Task: estimate the DFT (r2SCAN) result for V$_6$NiSi (#200).
Answer: density of states within about 0.2 eV of the Fermi level 1.095 states/eV per atom, spin polarisation near the Fermi level 33.28 % and largest spin moment on one atom 0.354 μB

Q: What does DFT (LDA) give for CaZn (#63)?
A: The density of states within about 0.2 eV of the Fermi level is 0.828 states/eV per atom.

Q: What does DFT-PBEsol give for Pt$_2$Ni$_3$In$_4$ (#156)?
A: The density of states within about 0.2 eV of the Fermi level is 0.478 states/eV per atom, the shear modulus (Hill average) is 39.05 GPa, the Young's modulus (Hill average) is 106.3 GPa, the elastic constant C11 is 167.2 GPa, the elastic constant C12 is 114.9 GPa and the elastic constant C13 is 90.43 GPa.

Q: What does WC give for VTiTaGe$_3$ (#44)?
A: The density of states within about 0.2 eV of the Fermi level is 0.823 states/eV per atom.

Task: estimate the vdW-DF-C09 result for Ga$_3$BN$_3$P (#8) (lattice parameters set to Al$_3$BN$_3$P values).
Answer: density of states within about 0.2 eV of the Fermi level 0.023 states/eV per atom

Q: What does WC give for MnCo$_2$Pb (#225)?
A: The density of states within about 0.2 eV of the Fermi level is 0.413 states/eV per atom, the mean Fermi velocity is 4.885 10⁵ m/s, the spin polarisation near the Fermi level is 53.48 % and the largest spin moment on one atom is 3.261 μB.

Task: estimate the PBEsol+SOC result for BaNdMn2O5 (P4/mmm).
Answer: density of states within about 0.2 eV of the Fermi level 0.670 states/eV per atom, largest spin moment on one atom 3.474 μB and largest orbital moment on one atom, in size 1.599 μB

Task: estimate the TPSS result for TiTaO$_4$ (#119).
Answer: density of states within about 0.2 eV of the Fermi level 0.637 states/eV per atom, spin polarisation near the Fermi level 88.45 % and largest spin moment on one atom 0.658 μB